Calculated properties

At the HSE06 hybrid DFT level, a Ge-for-Pb substitution in orthorhombic lead zirconate (4-fold oxygen-coordinated 4g site, mean bond distance 2.50 Å) shows a distance between Ge and its nearest neighbor O in the +2 charge state of 1.78 Å, a displacement of Ge from the lattice site in charge state +2 of 0.66 Å, a distance between Ge and its nearest neighbor O in the 0 charge state of 1.96 Å, a displacement of Ge from the lattice site in charge state 0 of 0.45 Å, a distance between Ge and its nearest neighbor O in the -2 charge state of 2.03 Å and a displacement of Ge from the lattice site in charge state -2 of 0.35 Å.